First-principles data

- Li4BaAg2 (P42/mnm): r2SCAN interband ε2 at 3 eV 3.6, interband ε2 at 5 eV 2.4
- ThB12 (Fm-3m): r2SCAN interband ε2 at 0.5 eV 8.3, interband ε2 at 0.75 eV 7.0, interband ε2 at 1 eV 8.1, interband ε2 at 1.25 eV 6.5, interband ε2 at 1.5 eV 3.2, interband ε2 at 2 eV 4.9
- cubic YLa7 (Fm-3m): r2SCAN interband ε2 at 0.5 eV 107, interband ε2 at 0.75 eV 72, interband ε2 at 1 eV 58, interband ε2 at 1.25 eV 42, interband ε2 at 1.5 eV 30, interband ε2 at 2 eV 21
- La3RhZn (C2/m): r2SCAN interband ε2 at 0.5 eV 75, interband ε2 at 0.75 eV 56, interband ε2 at 1 eV 45, interband ε2 at 1.25 eV 39, interband ε2 at 1.5 eV 29, interband ε2 at 2 eV 20
- Ti6NiP2 (P-62m): r2SCAN interband ε2 at 0.5 eV 57, interband ε2 at 0.75 eV 35, interband ε2 at 1 eV 36, interband ε2 at 1.25 eV 38, interband ε2 at 1.5 eV 33, interband ε2 at 2 eV 23
- tetragonal Zn2Ir5SiB2 (P4/mbm): r2SCAN interband ε2 at 3 eV 14, interband ε2 at 5 eV 11
- trigonal Pt6La2Si (P-3m1): r2SCAN interband ε2 at 3 eV 16, interband ε2 at 5 eV 9.7
- Zr3NiIr2ZnIn2 (Amm2): r2SCAN interband ε2 at 3 eV 16, interband ε2 at 5 eV 11
- La2AuAl (P4/mmm): r2SCAN interband ε2 at 3 eV 8.0, interband ε2 at 5 eV 7.3
- monoclinic InAu8Ag2 (C2/m): r2SCAN interband ε2 at 3 eV 7.1, interband ε2 at 5 eV 4.3
- Ta4SiSb2 (I4/mcm): r2SCAN interband ε2 at 3 eV 15, interband ε2 at 5 eV 13
- monoclinic GaAuMgCa (C2/m): r2SCAN interband ε2 at 0.5 eV 74, interband ε2 at 0.75 eV 51, interband ε2 at 1 eV 39, interband ε2 at 1.25 eV 31, interband ε2 at 1.5 eV 22, interband ε2 at 2 eV 15
- hexagonal Al3Pd2Gd (P6/mmm): r2SCAN interband ε2 at 3 eV 13, interband ε2 at 5 eV 8.7
- Ba2Ge3Si (Fmmm): r2SCAN interband ε2 at 0.5 eV 45, interband ε2 at 0.75 eV 49, interband ε2 at 1 eV 33, interband ε2 at 1.25 eV 25, interband ε2 at 1.5 eV 17, interband ε2 at 2 eV 13
- orthorhombic IrCu2S4 (Imma): r2SCAN interband ε2 at 3 eV 8.6, interband ε2 at 5 eV 4.9
- tetragonal MnVYSi2 (I-4m2): r2SCAN interband ε2 at 0.5 eV 27, interband ε2 at 0.75 eV 24, interband ε2 at 1 eV 21, interband ε2 at 1.25 eV 22, interband ε2 at 1.5 eV 21, interband ε2 at 2 eV 22